According to r2SCAN with HSE06 band edges, interstitial H in epsilon-Ag2V4O11 (space group C2/m) has a (+1/0) thermodynamic transition level above the valence band edge of 1.87 eV and a (+1/0) thermodynamic transition level below the conduction band edge of 0.03 eV.